First-principles data

Y6ScGaN8 [C2/m] | HSEsol | theoretical lowest direct bandgap: 1.501 eV
rock-salt PbTe, uniaxially strained by +2% along [001] | revPBE | theoretical bandgap: 0.89 eV [measured: unstrained PbTe (Fm-3m): band gap 0.3 eV (298 K)]
WTi3Si4 [Pm], uniaxially strained by +0.5% along [100] | PET-OMat-S (machine-learned potential) | E_strained − E_unstrained: 0.351 meV/atom | tension-positive uniaxial stress: 1.484 GPa
GdVO4 [I41/amd], -2% biaxial strain in the (110) plane | GGA-PBE | relative change in the (110) interplanar spacing: 2.698 %
Y2Sc2GaN5 [I4/mmm] | PET-MAD-S 1.6 (machine-learned potential) | enthalpy of formation: -1.65 eV per atom
InB2As3 [P-6m2], at 4 GPa | DFT-LDA | DOS near EF (about ±0.4 eV): 0.290 states/eV per atom
HfTi4N5 [I4/m], -4.5% biaxial strain in the (100) plane, other dimensions held | WC | DOS near EF (about ±0.2 eV): 0.392 states/eV per atom
Pt2Mo-type MoNi2 [Immm] | GGA-PBEsol | mean atomic volume: 11.9 Å³ per atom
ordered Ti0.5Hf0.5O2 [F-43m], biaxial ε∥ = +0.5%, (001) plane | GGA-PBEsol | mean atomic volume: 26.8 Å³ per atom
cubic perovskite CsCaBr3 | GGA-PBEsol | average electron effective mass: 0.33 m0
smithsonite (ZnCO3) [R-3c], biaxial ε∥ = +0.5%, (0001) plane | GLLB-SC | theoretical bandgap: 6.44 eV
RbAlO2 [Fd-3m], +3% biaxial strain in the (110) plane, other dimensions held | DFT-LDA (remark: doubtful) | hole conductivity effective mass (directional harmonic mean): 1.453 m0
GeSb2Se2Te2, 2D slab, uniaxial strain of +1% in the sheet plane, transverse to the shortest primitive vector | DFT-LDA (remark: doubtful) | conduction band minimum below the vacuum level: 4.10 eV
Zr2SSeTe2 [P3m1], uniaxially strained by +1% along [1-100] | PBE+D3(BJ) | E_strained − E_unstrained: 0.622 meV/atom | tension-positive uniaxial stress: 0.777 GPa
RbWO3 [Pm-3m] | optB86b-vdW | DOS near EF (about ±0.2 eV): 0.214 states/eV per atom
ZrGe2SiO8 [Cmmm] | rigid-ion Morse (force field) | energy relative to the Cmm2 ordering: 1.917 meV/atom